Simulation summary

When BaPdS₂ (space group Cmcm, no. 63) is calculated with r²SCAN+rVV10, the maximum directional lattice thermal conductivity at 300 K from the Boltzmann transport equation with r2SCAN is 2.91 W/m-K.
When Ga₃AsS₃ (space group Cm, no. 8) is calculated with r²SCAN+rVV10, the maximum directional lattice thermal conductivity at 300 K from the Boltzmann transport equation with r2SCAN is 17.68 W/m-K.
When Ga₃AlN₄ (space group Pmn2₁, no. 31) (temperature: 300) is calculated with DFT-r2SCAN, the maximum directional lattice thermal conductivity at 300 K from the Boltzmann transport equation with r2SCAN is 134.01 W/m-K, the direction-averaged phonon thermal conductivity of the isotopically pure crystal at 300 K from the Boltzmann transport equation with r2SCAN is 141.55 W/m-K, the four-phonon scattering rate of heat-carrying phonons normalized to their total rate at 300 K (Boltzmann equation, r2SCAN functional) is 2.9 %, the phonon MFP at 50% of cumulative κ_L at 300 K from the Boltzmann transport equation with r2SCAN is 639.4 nm, the r2SCAN phonon thermal conductivity in the a direction at 300 K from Boltzmann transport theory is 133.25 W/m-K and the b-axis lattice thermal conductivity at 300 K from the Boltzmann transport equation with r2SCAN is 128.49 W/m-K.
When LiGaGeSi₄As₂ (space group R3m, no. 160) (temperature: 300) is calculated with r²SCAN+rVV10, the maximum directional lattice thermal conductivity at 300 K from the Boltzmann transport equation with r2SCAN is 31.23 W/m-K, the direction-averaged phonon thermal conductivity of the isotopically pure crystal at 300 K from the Boltzmann transport equation with r2SCAN is 23.69 W/m-K, the four-phonon scattering rate of heat-carrying phonons normalized to their total rate at 300 K (Boltzmann equation, r2SCAN functional) is 11.6 %, the phonon MFP at 50% of cumulative κ_L at 300 K from the Boltzmann transport equation with r2SCAN is 104.9 nm, the r2SCAN phonon thermal conductivity in the a direction at 300 K from Boltzmann transport theory is 31.23 W/m-K and the b-axis lattice thermal conductivity at 300 K from the Boltzmann transport equation with r2SCAN is 31.23 W/m-K.
When δ-GeS₂ (space group I4₁/acd, no. 142) is calculated with r²SCAN+rVV10, the maximum directional lattice thermal conductivity at 300 K from the Boltzmann transport equation with r2SCAN is 2.28 W/m-K.
When BaCu₂O₄ (space group Cmmm, no. 65) (temperature: 300) is calculated with DFT-r2SCAN, the maximum directional lattice thermal conductivity at 300 K from the Boltzmann transport equation with r2SCAN is 26.83 W/m-K, the direction-averaged phonon thermal conductivity of the isotopically pure crystal at 300 K from the Boltzmann transport equation with r2SCAN is 12.55 W/m-K, the four-phonon scattering rate of heat-carrying phonons normalized to their total rate at 300 K (Boltzmann equation, r2SCAN functional) is 9.3 %, the phonon MFP at 50% of cumulative κ_L at 300 K from the Boltzmann transport equation with r2SCAN is 14.0 nm, the r2SCAN phonon thermal conductivity in the a direction at 300 K from Boltzmann transport theory is 26.83 W/m-K and the b-axis lattice thermal conductivity at 300 K from the Boltzmann transport equation with r2SCAN is 4.26 W/m-K.
When Mg2ZnN2 (space group P63/mmc) (temperature: 300, grain: 20) is calculated with DFT-r2SCAN, the maximum directional lattice thermal conductivity at 300 K from the Boltzmann transport equation with r2SCAN is 16.79 W/m-K, the direction-averaged phonon thermal conductivity of the isotopically pure crystal at 300 K from the Boltzmann transport equation with r2SCAN is 15.70 W/m-K, the four-phonon scattering rate of heat-carrying phonons normalized to their total rate at 300 K (Boltzmann equation, r2SCAN functional) is 3.6 %, the phonon MFP at 50% of cumulative κ_L at 300 K from the Boltzmann transport equation with r2SCAN is 35.8 nm, the r2SCAN phonon thermal conductivity in the a direction at 300 K from Boltzmann transport theory is 16.79 W/m-K and the b-axis lattice thermal conductivity at 300 K from the Boltzmann transport equation with r2SCAN is 16.79 W/m-K.
When Zn₂SeS (space group P4̄m2, no. 115) (temperature: 300) is calculated with DFT-r2SCAN, the maximum directional lattice thermal conductivity at 300 K from the Boltzmann transport equation with r2SCAN is 18.84 W/m-K, the direction-averaged phonon thermal conductivity of the isotopically pure crystal at 300 K from the Boltzmann transport equation with r2SCAN is 19.11 W/m-K, the four-phonon scattering rate of heat-carrying phonons normalized to their total rate at 300 K (Boltzmann equation, r2SCAN functional) is 13.8 %, the phonon MFP at 50% of cumulative κ_L at 300 K from the Boltzmann transport equation with r2SCAN is 268.5 nm, the r2SCAN phonon thermal conductivity in the a direction at 300 K from Boltzmann transport theory is 18.84 W/m-K and the b-axis lattice thermal conductivity at 300 K from the Boltzmann transport equation with r2SCAN is 18.84 W/m-K.
When ZnGa4P4S (space group R3m) (temperature: 300, grain: 20) is calculated with DFT-r2SCAN, the maximum directional lattice thermal conductivity at 300 K from the Boltzmann transport equation with r2SCAN is 36.78 W/m-K, the direction-averaged phonon thermal conductivity of the isotopically pure crystal at 300 K from the Boltzmann transport equation with r2SCAN is 36.70 W/m-K, the four-phonon scattering rate of heat-carrying phonons normalized to their total rate at 300 K (Boltzmann equation, r2SCAN functional) is 10.1 %, the phonon MFP at 50% of cumulative κ_L at 300 K from the Boltzmann transport equation with r2SCAN is 446.7 nm, the r2SCAN phonon thermal conductivity in the a direction at 300 K from Boltzmann transport theory is 36.78 W/m-K and the b-axis lattice thermal conductivity at 300 K from the Boltzmann transport equation with r2SCAN is 36.78 W/m-K.
We ran DFT-r2SCAN on BaZn₂As₂ (space group P3̄m1, no. 164) (temperature: 300) and found that its maximum directional lattice thermal conductivity at 300 K from the Boltzmann transport equation with r2SCAN is 4.51 W/m-K, its direction-averaged phonon thermal conductivity of the isotopically pure crystal at 300 K from the Boltzmann transport equation with r2SCAN is 4.02 W/m-K, its four-phonon scattering rate of heat-carrying phonons normalized to their total rate at 300 K (Boltzmann equation, r2SCAN functional) is 8.5 %, its phonon MFP at 50% of cumulative κ_L at 300 K from the Boltzmann transport equation with r2SCAN is 40.0 nm, its r2SCAN phonon thermal conductivity in the a direction at 300 K from Boltzmann transport theory is 4.51 W/m-K and its b-axis lattice thermal conductivity at 300 K from the Boltzmann transport equation with r2SCAN is 4.51 W/m-K.
When AlAsO₄ (space group Cmmm, no. 65) (temperature: 300, grain: 20) is calculated with DFT-r2SCAN, the maximum directional lattice thermal conductivity at 300 K from the Boltzmann transport equation with r2SCAN is 68.36 W/m-K, the direction-averaged phonon thermal conductivity of the isotopically pure crystal at 300 K from the Boltzmann transport equation with r2SCAN is 49.94 W/m-K, the four-phonon scattering rate of heat-carrying phonons normalized to their total rate at 300 K (Boltzmann equation, r2SCAN functional) is 3.3 %, the phonon MFP at 50% of cumulative κ_L at 300 K from the Boltzmann transport equation with r2SCAN is 71.1 nm, the r2SCAN phonon thermal conductivity in the a direction at 300 K from Boltzmann transport theory is 54.39 W/m-K and the b-axis lattice thermal conductivity at 300 K from the Boltzmann transport equation with r2SCAN is 26.77 W/m-K.
When PtSnO₄ (space group C2/m, no. 12) (temperature: 300) is calculated with DFT-r2SCAN, the maximum directional lattice thermal conductivity at 300 K from the Boltzmann transport equation with r2SCAN is 68.78 W/m-K, the direction-averaged phonon thermal conductivity of the isotopically pure crystal at 300 K from the Boltzmann transport equation with r2SCAN is 34.89 W/m-K, the four-phonon scattering rate of heat-carrying phonons normalized to their total rate at 300 K (Boltzmann equation, r2SCAN functional) is 5.0 %, the phonon MFP at 50% of cumulative κ_L at 300 K from the Boltzmann transport equation with r2SCAN is 142.4 nm, the r2SCAN phonon thermal conductivity in the a direction at 300 K from Boltzmann transport theory is 12.19 W/m-K and the b-axis lattice thermal conductivity at 300 K from the Boltzmann transport equation with r2SCAN is 68.78 W/m-K.
When TiGe₂O₆ (space group P4₂/mnm, no. 136) (temperature: 300, grain: 20) is calculated with DFT-r2SCAN, the maximum directional lattice thermal conductivity at 300 K from the Boltzmann transport equation with r2SCAN is 20.27 W/m-K, the direction-averaged phonon thermal conductivity of the isotopically pure crystal at 300 K from the Boltzmann transport equation with r2SCAN is 17.79 W/m-K, the four-phonon scattering rate of heat-carrying phonons normalized to their total rate at 300 K (Boltzmann equation, r2SCAN functional) is 4.2 %, the phonon MFP at 50% of cumulative κ_L at 300 K from the Boltzmann transport equation with r2SCAN is 47.1 nm, the r2SCAN phonon thermal conductivity in the a direction at 300 K from Boltzmann transport theory is 15.92 W/m-K and the b-axis lattice thermal conductivity at 300 K from the Boltzmann transport equation with r2SCAN is 15.92 W/m-K.
When MgZn₄S₅ (space group P3m1, no. 156) is calculated with DFT-r2SCAN, the maximum directional lattice thermal conductivity at 300 K from the Boltzmann transport equation with r2SCAN is 22.89 W/m-K.
When Li₂SiO₃ (space group Cmc2₁, no. 36) (temperature: 300) is calculated with DFT-r2SCAN, the maximum directional lattice thermal conductivity at 300 K from the Boltzmann transport equation with r2SCAN is 15.78 W/m-K, the direction-averaged phonon thermal conductivity of the isotopically pure crystal at 300 K from the Boltzmann transport equation with r2SCAN is 13.44 W/m-K, the four-phonon scattering rate of heat-carrying phonons normalized to their total rate at 300 K (Boltzmann equation, r2SCAN functional) is 6.9 %, the phonon MFP at 50% of cumulative κ_L at 300 K from the Boltzmann transport equation with r2SCAN is 46.3 nm, the r2SCAN phonon thermal conductivity in the a direction at 300 K from Boltzmann transport theory is 11.22 W/m-K and the b-axis lattice thermal conductivity at 300 K from the Boltzmann transport equation with r2SCAN is 12.77 W/m-K.
We ran r²SCAN+rVV10 on BeSeO₄ (space group I4̄, no. 82) (temperature: 300) and found that its maximum directional lattice thermal conductivity at 300 K from the Boltzmann transport equation with r2SCAN is 20.52 W/m-K, its direction-averaged phonon thermal conductivity of the isotopically pure crystal at 300 K from the Boltzmann transport equation with r2SCAN is 19.80 W/m-K, its four-phonon scattering rate of heat-carrying phonons normalized to their total rate at 300 K (Boltzmann equation, r2SCAN functional) is 16.3 %, its phonon MFP at 50% of cumulative κ_L at 300 K from the Boltzmann transport equation with r2SCAN is 41.4 nm, its r2SCAN phonon thermal conductivity in the a direction at 300 K from Boltzmann transport theory is 20.52 W/m-K and its b-axis lattice thermal conductivity at 300 K from the Boltzmann transport equation with r2SCAN is 20.52 W/m-K.